Within HSE, LaRu2BGe2 in P4/mmm (remark: doubtful: the average over energy may be far from the value at the Fermi level itself, and can even change the other way) is found to have a mean density of states in a window of roughly ±0.2 eV centred on E_F of 0.321 states/eV per atom.

AuNi5 in P4/mmm was studied in optB88-vdW, where its mean density of states in a window of roughly ±0.2 eV centred on E_F equals 1.591 states/eV per atom, its spin polarization around the Fermi energy equals -76.18 % and its largest local magnetic moment (spin contribution) equals 0.615 μ_B.